{"compound": "Au1 Sc1 Zn1 Zr1", "space_group": "P4mm", "method": "HSE06 hybrid DFT", "density of states within about 0.2 eV of the Fermi energy [states/eV per atom]": 0.861, "Fermi velocity averaged over the Fermi surface [10⁵ m/s]": 2.586}
{"compound": "Cu1 Pd1 Y2", "space_group": "Fm-3m", "method": "HSE06 hybrid DFT", "remark": "doubtful: it includes the strain energy of another functional's geometry", "ΔEf [eV per atom]": -0.64}
{"compound": "Al1 In4 N5", "space_group": "Imm2", "system": "-1.2% [010] uniaxial strain", "method": "DFT (PBEsol)", "E(ε) − E(0) [meV/atom]": 1.135, "longitudinal stress in uniaxial tension (+) or compression (−) [GPa]": -2.122}
{"compound": "Cd1 Mg1 P4 Sn2", "space_group": "I-4", "method": "HISS", "polycrystalline longitudinal sound velocity [km/s]": 5.263, "transverse wave speed cT in a polycrystalline solid [km/s]": 2.865, "Debye temperature ΘD from the average sound velocity [K]": 326.3}
{"compound": "Co1 Y3 Zn2", "space_group": "P4/mmm", "method": "r2SCAN meta-GGA", "C13 [GPa]": 49.52, "C33 [GPa]": 101.3, "C44 [GPa]": 48.13, "maximum local spin moment [Bohr magnetons]": 1.510, "Hill-averaged Poisson ratio": 0.259, "polycrystalline longitudinal sound velocity [km/s]": 4.528}
{"compound": "ZrTiSi", "space_group": "P-62m", "method": "DFT (PBEsol)", "room-temperature resistivity [μΩ-cm]": 36.4}
{"compound": "As1 La2 O2 Sb1 Zn2", "space_group": "P4mm", "system": "under biaxial strain of +1.6% in the (001) plane", "method": "DFT (PBEsol)", "remark": "without LO-TO splitting", "highest Γ-point phonon frequency [cm^-1]": 386}
{"compound": "Hf2ZrWN4", "space_group": "Pmm2", "method": "r²SCAN+SOC", "density of states within about 0.2 eV of the Fermi energy [states/eV per atom]": 0.346}